formula & case & theory & remark & O–Si bond length [angstrom] & distance from surface O to the bonded In atom of the adsorbate [angstrom] \\
\hline
dehydrated amorphous SiO₂ with strained, exposed Si sites and 1.4 free OH/nm² & surface O atom (bonded to Si, and to In of the adsorbate; 0.8 Å below the adsorbate-free surface's top heavy atom) beside reacted InMe3 (split into C2H6In (on O) and CH3 (on Si)), surface coverage 0.69 nm⁻² & r2SCAN+rVV10 & one small patch, and a learned potential made the glass; the surface is metastable, as it has a lower form; other products may be lower & 1.58 & 2.04 \\